{"compound": "adsorbed CH4 on Ni/Si-terminated NiSi(111)", "method": "rev-vdW-DF2", "C-H bond length within the adsorbate [Å]": 1.10}
{"compound": "SiF3CH3 adsorbed on Si-terminated Mo3Si(110)", "method": "rev-vdW-DF2", "C-H bond length within the adsorbate [Å]": 1.10, "C-Si bond length within the adsorbate [Å]": 1.83, "longest Si-F bond length within the adsorbate [Å]": 1.60}